Simulation summary

LuTaO4 [P21/c] | B3LYP | calculated maximum gap around the Fermi energy: 5.736 eV | calculated E_LUMO − E_HOMO: 5.736 eV
B2 cobalt aluminide [Pm-3m, no. 221], Ni_Co, on 1 of 16 sublattice sites | DFT (LDA) (remark: doubtful: it includes the strain energy of another functional's geometry) | ΔE_sub: 0.14 eV
RuNi3Al4 [Cmmm, no. 65], Pt_Ru, on 1 of 4 sublattice sites | DFT (r2SCAN) | cell parameter a: 5.706 Å | b lattice parameter: 8.309 Å | unit-cell parameter c: 4.135 Å | mean distance between the dopant and its 14 nearest neighbours: 2.698 Å | change in cell volume per atom: 0.607 %
Cd2ZnS2Te [P3m1, no. 156] | rSCAN (remark: doubtful: it includes the strain energy of another functional's geometry) | E_form: -0.73 eV per atom
CaLa2Pt2PdSn3 [Amm2] | PET-OMat-S (machine-learned potential) | E_form: -0.99 eV per atom
Ag2GeS3 [Imm2], (100) surface, 7.6 Å film | hybrid DFT (HSE06) | electron affinity (EA): 3.95 eV
CrRh2Te4 [C2/m], (110) surface, 11.3 Å film | hybrid DFT (HSE06) (remark: doubtful: it includes the strain energy of another functional's geometry) | γ_surf: 0.71 J m-2
Ca4CoNi3O4 [Fmmm, no. 69] | MACE-MPA-0 (machine-learned potential) | bulk elastic modulus: 82 GPa
Ti6PdSb2 [P31m], neutral Ti vacancy (13-fold site), 27-atom cell | DFT (PBEsol) | electronic density of states near the Fermi level (within about 0.4 eV): 1.043 states/eV per atom
H2VSeO5 [P-1, no. 2] | DD-PBE0 (remark: doubtful) | calculated maximum gap around the Fermi energy: 3.720 eV
SrNi2Zn3 [P6/mmm, no. 191], Pt_Ni, on 1 of 12 sublattice sites | DFT (r2SCAN) | electronic density of states near the Fermi level (within about 0.4 eV): 0.470 states/eV per atom
Hf3ScZn2Al6 [R3m, no. 160] | DFT (r2SCAN) | electronic density of states near the Fermi level (within about 0.4 eV): 0.495 states/eV per atom | energy of mixing ΔE_mix (reference states: Sc2ZnAl3 and Hf2ZnAl3, both in space group R-3m): 13.07 meV/atom
HgZn2S2Se [P3m1, no. 156] | SCAN+rVV10 | effective mass of electrons: 0.10 m₀
Ta5W [Cmmm], (010) surface, 20.8 Å film | DFT (LDA) | electronic density of states near the Fermi level (within about 0.2 eV): 1.160 states/eV per atom
(010) Pb3S2Te surface [C2/c, no. 15], 13.0-Å-thick slab | hybrid DFT (HSE06) | electron affinity (EA): 3.56 eV
CdZn3S3Te [Cm] | BEEF-vdW | calculated smallest direct gap: 0.336 eV
Mg6W3O14N [Cm], middle pair | PBE0 (remark: doubtful: it includes the strain energy of another functional's geometry) | pair association energy (negative favors association): -1.130 eV
Na2PtI6 [R-3, no. 148], two-dimensional crystal, 1 layer thick | HSE06+D3(BJ) | ionization potential (IP): 6.95 eV
NbIr [P4/mmm], Pd substituting for Nb, 1 in 16 | rMS-RPBEl (remark: doubtful: it includes the strain energy of another functional's geometry) | ΔE_sub: 0.48 eV
Ag2HPS4 [P1, no. 1] | optB88-vdW (remark: doubtful: it includes the strain energy of another functional's geometry) | E_form: -0.25 eV per atom
KBiSeTe [R3m, no. 160] | DFT (PBEsol) (remark: doubtful) | hole eff. mass (directional harmonic avg.): 1.568 m₀
Sb6S4Te5 [Cm] | rVV10 | V/N: 30.3 Å³ per atom
PrRu2P2 [I4/mmm], Y substituting for Pr, 1 in 5 | DFT (PBEsol) | electronic density of states near the Fermi level (within about 0.4 eV): 1.183 states/eV per atom | spin polarisation in the vicinity of the Fermi level: 63.33 % | total spin magnetic moment of the cell: 7.845 Bohr magnetons | largest atomic spin magnetic moment: 1.927 Bohr magnetons
AgCd2AlSe4 [I-42m, no. 121] | PET-MAD-S 1.6 (machine-learned potential) | V/N: 26.6 Å³ per atom